Compound; Symmetry; Functional; Reflectance (450 nm) [%]; Reflectance (550 nm) [%]; Reflectance (633 nm) [%]; Reflectance (650 nm) [%]
lanthanum nickel germanide (LaNi₂Ge₂); I4/mmm, #139; r2SCAN meta-GGA; 42; 41; 42; 42
Sc-Ni-Zn compound Sc₆Ni₇Zn₁₆; Fm3̄m, #225; r2SCAN meta-GGA; 54; 56; 55; 56